Simulation summary

## BaMnSi (space group P4/nmm)
r²SCAN results
max. atomic moment: 3.93 μB
magnetisation μ0M: 0.00 T
absolute DOS spin polarization at EF: 0.0 %
energy of the lowest non-ferromagnetic order relative to the ferromagnetic state: -190 meV per magnetic atom

## Al2CaSe4 (space group No. 227)
r²SCAN results
incompressibility: 62 GPa

## SnInZnN3 (space group No. 8)
r²SCAN results
average volume per atom: 14 Å³ per atom

## Cs2CrSnCl6 (space group C2/c)
r2SCAN+U+rVV10 results
max. atomic moment: 3.42 μB
magnetisation μ0M: 0.15 T
energy of the lowest non-ferromagnetic order relative to the ferromagnetic state: 2 meV per magnetic atom